Calculated properties

crystal  system  theory  remark  result
HfF4 (100) surface  ligand transfer F* + GaCl3 → Cl* + GaFCl2, which hands Cl to a top Hf atom (originally bonded to 6 F), 1.52 nm² cell  RPBE//r2SCAN+rVV10  r2SCAN+rVV10 missed its lab check on barriers; a higher saddle may lie on the way  barrier height measured from the adsorbed state 0.54 eV; energy of the transition state relative to the isolated reactants 0.58 eV; barrier for the reverse step, starting from the adsorbed products 0.09 eV; overall activation energy with desorption included, taken as the largest climb from any state to a later one 0.69 eV
α-Al2O3(0001), hydroxylated, 15.3 bridging OH groups/nm²  reaction O-H* + FeCp2 → O-Fe(C5H5)* + CpH (first ligand exchange), 1.37 nm² cell  ωB97M-V//r2SCAN+rVV10  r2SCAN+rVV10 missed its lab check on barriers; a spin crossing wasn't calculated; its electronic state is in doubt  ΔE‡ (from the adsorbed state) 3.34 eV; apparent activation energy (TS relative to the separated reactants) 2.52 eV; ΔE‡_rev (adsorbed products) 1.67 eV; overall reaction barrier, maximum energy rise from any state to a subsequent state, including product desorption 3.34 eV
(111) surface of rhodium carrying 4.0 Br per nm² on the terrace  etch step *RhBr2 + *Br → RhBr3(g) (the Rh is an adatom, and takes Br from the terrace), 0.99 nm² cell  rev-vdW-DF2//r2SCAN+rVV10  not checked against measurements; a higher saddle may lie on the way; its electronic state is in doubt; r2SCAN+rVV10's magnetism here may be an artefact; the saddle may be that of another motion  activation barrier 0.21 eV; barrier for the reverse step, starting from the adsorbed products 0.26 eV
β-Si3N4(0001) terminated with 6.0 NH2 and 6.0 NH groups per nm²  reaction Ga-N-H* + BCl3 → Ga-N-BCl2* + HCl (next cycle's ligand exchange; following N-H* + GaMe3 → N-GaMe2* + CH4 and then N-GaMe2* + NH3 → N-GaMe(NH2)* + CH4 and then N-GaMe(NH2)* + NH3 → N-Ga(NH2)2* + CH4; the grafted Ga is bonded to one N and one NH2 of the surface), 1.50 nm² cell  RPBE//r2SCAN+rVV10  r2SCAN+rVV10 missed its lab check on barriers  intrinsic activation energy (adsorbed state to transition state) 0.90 eV; ΔE‡ relative to separated reactants -0.37 eV; ΔE‡_rev (adsorbed products → TS) 0.06 eV; effective barrier with desorption included (largest climb from any state to a later one along the reaction path) 0.90 eV
α-cristobalite SiO2(101) with 4.9 single silanols per nm²  etch step (*CH2)SiF(CH3)2 + HCl(g) → *CH3 + SiClF(CH3)2(g) (HCl breaking the last Si-C back bond), 1.63 nm² cell  rev-vdW-DF2//r2SCAN+rVV10  r2SCAN+rVV10 missed its lab check on barriers  barrier height ΔE‡ above the adsorbed pre-reaction complex 1.68 eV; E(TS) − E(separated reactants) 1.30 eV; ΔE‡_rev (adsorbed products → TS) 2.34 eV
InAs(110) surface without adsorbates  reaction AsH2C(CH3)3(g) → AsHC(CH3)3* + H* (dissociative adsorption; AsHC(CH3)3 goes to the In atom and H to the As atom) at two bonded surface atoms (bare In and bare As), 1.57 nm² cell  HSE06-D3(BJ)//r2SCAN+rVV10  r2SCAN+rVV10 missed its lab check on barriers  ΔE‡ (from the adsorbed state) 1.31 eV; apparent activation energy (TS relative to the separated reactants) 0.14 eV; reverse reaction barrier 1.16 eV
silicon (100)-(2×1) with a single chlorine on each dimer atom  etch step (*Si)2(*SiCl)SiCl + Cl(g) → (*Si)(*SiCl)SiCl2 + *Si• (Cl• breaking the Si-Si back bond; biaxially strained by +2%), 1.23 nm² cell  RPBE//r2SCAN+rVV10  r2SCAN+rVV10 missed its lab check on barriers; a barrierless path may exist; semilocal DFT tends to lower or remove radicals' barriers; the saddle may be that of another motion  barrier height measured from the adsorbed state 0.19 eV; E_a,rev 0.88 eV
hydroxylated anatase TiO2(001) with 4.7 terminal OH/nm²  reaction O-Ti(NMe2)3* → O-Ti(NMe2)(NMeCH2)* + HNMe2 (hydrogen transfer between ligands; following O-H* + Ti(NMe2)4 → O-Ti(NMe2)3* + HNMe2; the grafted Ti is bonded to one O of the surface), 1.28 nm² cell  r2SCAN+rVV10  not checked against measurements; the starting surface has a lower form  activation barrier 1.62 eV; ΔE‡_rev (adsorbed products) 0.61 eV